Computed values

freestanding (001)-oriented Hf0.5Zr0.5O2 thin film 6 cation layers thick, cut from the ferroelectric orthorhombic Pca2_1 phase, P along c, Hf and Zr in alternate planes, 1×2 periodicity, 2 OH⁻ on the positive polar surface and 2 H⁺ on the negative polar surface, doping 2 Sm_Hf and 1 V_O per 53 Å², dopant sites in the top cation layer of the negative polar surface by r²SCAN on r²SCAN+rVV10 geometries (remark: the same calculation in r2SCAN+rVV10 missed its lab check; includes a lasting rearrangement of the host; the doped film is only metastable with the dopants in the middle; includes a rearrangement of a face with the dopants in the middle) → segregation energy from the film center, negative if favorable -0.438 eV per Sm